DFT results

A surface Co atom (bonded to 9 Co, and to O of the adsorbate; 0.1 Å above the adsorbate-free surface's top heavy atom; one of 2 alike) beside intact adsorbed butanal on bare Co(0001) surface (surface coverage 1.19 nm⁻²) was studied in PBEsol ΔSCF on r²SCAN+rVV10 geometries (remark: its lab check passed, but had no case like this; about the mean of a spin-split line), where its Co 2p3/2 binding energy shift relative to the substrate peak equals -0.15 eV.